Computed values

Task: estimate the optPBE-vdW result for a neutral N interstitial defect in P1 Pt5 Tl1 (space group P4/mmm, No. 123) (28-atom supercell, elemental reference states) (remark: doubtful: it includes the strain energy of another functional's geometry).
Answer: defect formation energy 3.1 eV

Q: What does r2SCAN+rVV10+SOC give for a neutral missing Te atom in Hf1 Se4 Te1 (space group C2/m, No. 12) (36-atom supercell, elemental reference states) (remark: doubtful: it includes the strain energy of another functional's geometry)?
A: The defect formation energy is 1.4 eV.

Task: estimate the SG4 result for a neutral Ag vacancy (5-fold site) in Ba2MgAg3Sn4 (space group P-4m2) (30-atom cell, from the pure elements) (remark: doubtful: it includes the strain energy of another functional's geometry).
Answer: defect formation energy 1.0 eV

Q: What does PET-OMat-S (machine-learned potential) give for a neutral W-on-Mo antisite in WMoSe4 (space group R3m) (24-atom cell, from the pure elements) (remark: doubtful: it includes the strain energy of another functional's geometry)?
A: The defect formation energy is 0.4 eV.

Q: What does r2SCAN give for a neutral Sc-on-Ir antisite defect in Fe3 Ir1 Sc2 (space group R-3m, No. 166) (24-atom supercell, elemental reference states)?
A: The defect formation energy is 3.4 eV.

Task: estimate the r2SCAN result for a neutral missing Y atom (site 1 of 2) in C3 Mo1 Y3 (space group Cmcm, No. 63) (28-atom supercell, elemental reference states).
Answer: defect formation energy 4.3 eV

Q: What does HSE06 give for a neutral Ti interstitial in TiAl7 (space group C2/m) (32-atom cell, Al-rich) (remark: doubtful: it includes the strain energy of another functional's geometry)?
A: The defect formation energy is 2.6 eV.

Task: estimate the PET-MAD-S 1.6 (machine-learned potential) result for a neutral Cu interstitial defect in Al4 Ga2 P3 Sb3 (space group Pm, No. 6) (48-atom supercell, elemental reference states).
Answer: defect formation energy 1.1 eV

Task: estimate the r2SCAN+D3(BJ)-ATM result for a neutral missing Al atom (next to 10 Al and 2 Cu) in Al7 Cu1 (space group Fm-3m, No. 225) (in the aluminum-rich limit, using a cell of 64 atoms).
Answer: defect formation energy 1.0 eV

Q: What does r2SCAN give for a neutral Li interstitial defect in zinc-blende gallium antimonide (in the antimony-rich limit, using a cell of 32 atoms)?
A: The defect formation energy is 0.1 eV.

Task: estimate the HSE06 result for a neutral C interstitial defect in Al1 Pt1 W1 (space group I-4m2, No. 119) (24-atom supercell, elemental reference states) (remark: doubtful: it includes the strain energy of another functional's geometry).
Answer: defect formation energy 1.4 eV

Task: estimate the r2SCAN+rVV10 result for a neutral missing Mo atom (site 3 of 4) in Mo4 S1 Se2 Te5 (space group Cm, No. 8) (24-atom supercell, elemental reference states).
Answer: defect formation energy 3.7 eV

Q: What does PET-OMat-S (machine-learned potential) give for a neutral Ge-on-Hf antisite in HfZrGe2O8 (space group Pm) (48-atom cell, from the pure elements)?
A: The defect formation energy is 6.0 eV.

Task: estimate the PET-OMat-S (machine-learned potential) result for a neutral vanadium-on-Ni antisite defect in Au1 Ni1 V2 (space group P4/mmm, No. 123) (32-atom supercell, elemental reference states).
Answer: defect formation energy 0.6 eV

Task: estimate the PBEsol result for a neutral missing O atom (next to 3 Sc and 1 Zn) in Cd1 O8 Sc4 Zn1 (space group F-43m, No. 216) (28-atom supercell, elemental reference states).
Answer: defect formation energy 5.6 eV

Q: What does PBEsol give for a neutral Au vacancy in V6IrAu (space group Pm-3) (32-atom cell, from the pure elements)?
A: The defect formation energy is 3.6 eV.

Task: estimate the SOGGA result for a neutral missing Fe atom (site 2 of 4) in Fe8 Pt1 Ti3 (space group P3m1, No. 156) (36-atom supercell, elemental reference states) (remark: doubtful: it includes the strain energy of another functional's geometry).
Answer: defect formation energy 1.9 eV

Q: What does LDA give for a neutral Ge-on-Co antisite defect (6-fold site) in Co7 Ge6 Zr4 (space group Im-3m, No. 229) (34-atom supercell, elemental reference states) (remark: doubtful: it includes the strain energy of another functional's geometry)?
A: The defect formation energy is 3.0 eV.

Q: What does PET-OMat-S (machine-learned potential) give for a neutral Pt-on-Pd antisite in FePtPd2Ni4 (space group Pmmm) (32-atom cell, from the pure elements)?
A: The defect formation energy is -0.4 eV.

Task: estimate the LDA result for a neutral missing In atom (site 4 of 4) in Al3 In4 P7 (space group R3m, No. 160) (42-atom supercell, elemental reference states) (remark: doubtful: it includes the strain energy of another functional's geometry).
Answer: defect formation energy 4.2 eV

Task: estimate the PBEsol result for a neutral missing Sr atom in Ga5 Sr2 Zn3 (space group P-4m2, No. 115) (30-atom supercell, elemental reference states).
Answer: defect formation energy 3.3 eV

Task: estimate the r2SCAN result for a neutral missing Pt atom in Al1 Mo6 Pt1 (space group P-4m2, No. 115) (32-atom supercell, elemental reference states).
Answer: defect formation energy 3.5 eV

Q: What does PBEsol give for a neutral missing Nb atom in lanthanum niobate (LaNbO₄) (space group P2/c, No. 13) (24-atom supercell, elemental reference states)?
A: The defect formation energy is 16.9 eV.

Q: What does PBEsol give for a neutral Cl interstitial in Cl6 Lu1 Na3 (space group R-3, No. 148) (30-atom supercell, elemental reference states) (remark: doubtful: the cells may differ in a second way, such as a distortion that only some of them made, so their differences needn't come from the stated change)?
A: The defect formation energy is 0.6 eV.

Q: What does r2SCAN give for a neutral missing As atom (site 4 of 6) in As6 In8 P1 Sb1 (space group Cm, No. 8) (32-atom supercell, elemental reference states) (remark: doubtful)?
A: The defect formation energy is 2.5 eV.

Q: What does r2SCAN give for a neutral missing Se atom (site 3 of 3) in Co1 Cr2 S1 Se3 (space group P1, No. 1) (28-atom supercell, elemental reference states) (remark: doubtful: it includes the strain energy of another functional's geometry)?
A: The defect formation energy is 2.2 eV.

Task: estimate the PBEsol result for a neutral Ne interstitial defect in Ba1 Cr1 O6 Se1 (space group C2, No. 5) (27-atom supercell, elemental reference states).
Answer: defect formation energy 0.9 eV

Task: estimate the SevenNet-l3i5 (machine-learned potential) result for a neutral Mg-on-Zn antisite defect (site 1 of 2) in Mg1 Te3 Zn2 (space group Cmc2₁, No. 36) (24-atom supercell, elemental reference states).
Answer: defect formation energy -0.8 eV

Q: What does PBEsol give for a neutral missing N atom (4-fold site) in zirconium(IV) nitride (Zr₃N₄) (space group R-3m, No. 166) (in the nitrogen-rich limit, using a cell of 28 atoms)?
A: The defect formation energy is 2.1 eV.

Q: What does r2SCAN give for a neutral Zr-on-Fe antisite (next to 4 Fe and 6 Ga) in ZrFe5Ga7 (space group Cm) (26-atom cell, from the pure elements)?
A: The defect formation energy is 0.8 eV.

Task: estimate the PBEsol result for a neutral missing Ti atom (site 1 of 2) in C5 Nb2 Ti3 (space group R-3m, No. 166) (40-atom supercell, elemental reference states) (remark: doubtful: the cell's symmetry or starting geometry may have kept it from a lower structure).
Answer: defect formation energy 8.0 eV

Q: What does AM05 give for a neutral Ba interstitial in Ba1 Bi2 Zn2 (space group I4/mmm, No. 139) (25-atom supercell, elemental reference states) (remark: doubtful: it includes the strain energy of another functional's geometry)?
A: The defect formation energy is 1.7 eV.